trigonal magnesium cadmium mercury sulfide MgCd₂HgS₄ in P3m1, no. 156 by r2SCAN -> crystallographic density D_x 4.815 g/cm^3, average nearest-neighbor distance ⟨d_NN⟩ 2.514 angstrom, unit cell dimension a 4.138 angstrom, c 13.44 angstrom, average distance from the Hg site to its 4 nearest neighbors 2.563 angstrom
trigonal TaWS₂Se₂ in P3m1, no. 156 by PBE+D3(BJ) -> crystallographic density D_x 8.426 g/cm^3, average nearest-neighbor distance ⟨d_NN⟩ 2.480 angstrom, unit cell dimension a 3.289 angstrom, c 12.35 angstrom, average distance from the W site to its 6 nearest neighbors 2.485 angstrom
Co3Fe in Pm-3m by PBE -> crystallographic density D_x 8.696 g/cm^3, average nearest-neighbor distance ⟨d_NN⟩ 2.504 angstrom, unit cell dimension a 3.542 angstrom, average distance from the Co site to its 12 nearest neighbors 2.504 angstrom
hexagonal titanium carbide TiC in P6₃/mmc, no. 194 by PBE -> crystallographic density D_x 4.096 g/cm^3, average nearest-neighbor distance ⟨d_NN⟩ 2.087 angstrom, unit cell dimension a 3.615 angstrom, c 4.290 angstrom, average distance from the Ti site to its 4 nearest neighbors 2.102 angstrom [experimental value: a = 3.06 Å (hexagonal martensite, deformation-induced martensite); TiC (face-centred cubic, Fm-3m): density 4.93 g/cm³ (298 K)]
tetragonal barium bismuth vanadium oxide Ba₂BiVO₆ in P4/mmm, no. 123 by PBE -> crystallographic density D_x 6.869 g/cm^3, average nearest-neighbor distance ⟨d_NN⟩ 2.179 angstrom, unit cell dimension a 4.272 angstrom, c 8.354 angstrom, average distance from the Bi site to its 6 nearest neighbors 2.215 angstrom
hexagonal AgSn intermetallic in P6₃/mmc, no. 194 by r2SCAN -> crystallographic density D_x 8.120 g/cm^3, average nearest-neighbor distance ⟨d_NN⟩ 2.837 angstrom, unit cell dimension a 4.382 angstrom, c 5.574 angstrom, shortest interatomic distance involving Sn 2.888 angstrom
ZrGeSi2O8 in R3m by PBE -> crystallographic density D_x 2.255 g/cm^3, average nearest-neighbor distance ⟨d_NN⟩ 1.660 angstrom, unit cell dimension a 5.608 angstrom, c 28.22 angstrom, average distance from the Zr site to its 4 nearest neighbors 1.936 angstrom
Sr6N2PSb in P4/mmm by PBEsol -> crystallographic density D_x 4.478 g/cm^3, average nearest-neighbor distance ⟨d_NN⟩ 2.739 angstrom, unit cell dimension a 5.079 angstrom, c 10.15 angstrom, average distance from the Sr site to its 2 nearest neighbors 2.539 angstrom